Computed values

With r²SCAN, we obtain for a neutral Hg_{P} center in cesium mercury phosphide Cs4HgP2 (R-3m) (28-atom cell) a total spin moment ms of the cell of 1 μ_B and a largest local magnetic moment (spin contribution) of 0.076 μ_B.
With r²SCAN, we obtain for a Bi_{Te} center in rubidium gadolinium telluride RbGdTe4 (P4/nbm) (1 in 16) (remark: doubtful) a total spin moment ms of the cell of 28.56 μ_B and a largest local magnetic moment (spin contribution) of 7.115 μ_B.